Computed values

Task: estimate the rev-vdW-DF2//r²SCAN+rVV10 result for SiH3(NMe2) adsorbed on a free monolayer of MoSe2 (coverage 0.66 per nm², intact) (remark: not checked against measurements).
Answer: adsorption energy (negative if bound) -0.42 eV

Q: What does r²SCAN+rVV10//rev-vdW-DF2 give for HCHO adsorbed on the (111) surface of Ir precovered with 2.5 Me-amd per nm² (1.61 nm² cell, Me-amd: N,N'-dimethylacetamidinate) (remark: the same calculation in rev-vdW-DF2 missed its lab check on clean surfaces)?
A: The adsorption energy E_ads (negative = bound) is -1.33 eV.

Task: estimate the optB88-vdW//rev-vdW-DF2 result for the C2H6/Rh(100) adsorption system (remark: the same calculation in rev-vdW-DF2 missed its lab check).
Answer: adsorption energy E_ads (negative = bound) -0.36 eV and E_form using CH4 gas and H2 gas as references 0.35 eV

Task: estimate the r²SCAN+rVV10//rev-vdW-DF2 result for MoO2I2 on B/Mo(321) at an B precoverage of 16.2 atoms/nm² (surface cell area 1.11 nm²) (remark: the same calculation in rev-vdW-DF2 missed its lab check on clean surfaces; it may split as it lands; the search may have missed a lower arrangement of the layer).
Answer: adsorption energy E_ads (negative = bound) -3.91 eV